| crystal | space group | system | method | remark | result |
|---|---|---|---|---|---|
| Si3C2 | Cm | under biaxial strain of -1.6% in the (001) plane | r²SCAN+D4 | - | DOS within ~0.2 eV of EF 0.129 states/eV per atom |
| Ba2CoZnO2Se2 | P3m1 | - | hybrid DFT (HSE06) | not the ground state | lowest q = 0 optical phonon frequency ν_opt (minus sign if imaginary) 46.10 1/cm |